Computed values

Formula & System & Theory & Remark & O 1s XPS binding energy shift (initial-state approximation) referenced to the mean of all O sites in the defect-free film [eV] & Initial-state contribution to the O 1s binding energy shift, referenced to the same atom with no defect present [eV] \\
\hline
low-density amorphous structure of InGaZnO4 at 5.24 grams per cubic centimetre & O atom (bonded to 2 In and 1 Zn; 3.55 Å from the defect) at an O vacancy holding two H (charge 0; as two H on metals; the missing O was bonded to 2 In and 2 Zn; nearest metals In at 1.9 Å, In at 2.2 Å, Zn at 2.3 Å, Zn at 2.3 Å and Ga at 3.4 Å) & DFT (r2SCAN) & not checked against measurements; a learned potential made the glass; with the core hole its sign may differ & -0.74 & 0.00 \\